A (100) film of BaRh2GeP (about 8 Å thick, with Co for the outermost Rh) was studied in HSE06 hybrid DFT, where its workfunction equals 3.67 eV. Within DFT (PBEsol), In substituting for Al (InAl) in Np-Pd-Al compound NpPd5Al2 in I4/mmm, no. 139 (25% In) (remark: not the ground state) is found to have an a of 4.155 Å, a lattice parameter c of 14.87 Å, a mean dopant-site bond length (CN = 12) of 2.773 Å and a change in cell volume per atom of 2.574 %. La2Fe4AsPN2 in Amm2, no. 38 was studied in DFT (PBEsol) (remark: doubtful: it relaxed to a cell whose proportions differ from the given one's by over 8%), where its bulk elastic modulus equals 167 GPa. A neutral Cd-on-Zn antisite (site 2 of 2) in Mg3CdZn2S6 in Cm (36-atom cell, from the pure elements) was studied in r2SCAN+D3(BJ)-ATM, where its E_f equals 0.34 eV. Within DFT-LDA, Ag substituting for Mg (AgMg) in Mg-Y-Au compound MgYAu2 in P63/mmc, no. 194 (1 in 8) (remark: doubtful: it includes the strain energy of another functional's geometry) is found to have a ΔE_sub of 0.86 eV. Within HSE12, vanadium substituting for Nb in Ta2NbMoSe8 (tantalum niobium molybdenum selenide) in P-6m2, no. 187 (1 in 4) is found to have a total spin moment per cell of 2.037 μ_B and a maximum local spin moment of 1.862 μ_B. Within PET-OMat-S (machine-learned potential), MgHgZn2S4 (magnesium mercury zinc sulfide) in R3m, no. 160 is found to have a wavenumber of the lowest-lying optical phonon at the Brillouin zone centre (negative if imaginary) of 32.50 cm^-1. Within LAK, a neutral Mg antisite on the Ta site (MgTa) in Mg-Ta-Ru compound MgTaRu2 in Fm-3m, no. 225 (32-atom cell) is found to have a N(E) within ~0.4 eV of EF of 0.711 states/eV per atom.